When CoFe3LuAs12 in R-3, no. 148 is calculated with r²SCAN, the E_f is -0.3 eV per atom. We ran r2SCAN, of the electrons alone, at long wavelengths on double perovskite NbScCa2O6 and found that its double refraction is 0.021 and its RI is 2.129. When WFe5Al2 in R-3m is calculated with revTPSS, the ρ is 9.27 g/cm^3 and the electronic density of states at the Fermi level N(EF) is 0.48 per eV per atom. When ZnSiO3 in R3c, no. 161 is calculated with r²SCAN, the maximum electromechanical coupling coefficient k_t² is 12.2 %, the maximum longitudinal piezoelectric strain coefficient is 12.8 pC/N, the largest e33 over all crystal orientations is 4.82 C m⁻², the largest transverse piezoelectric stress coefficient e31,f of a film clamped in plane is 1.57 C m⁻², the g33,max is 27.3 mV m/N and the max. harvester FoM e31,f²/ε is 12.5 GPa.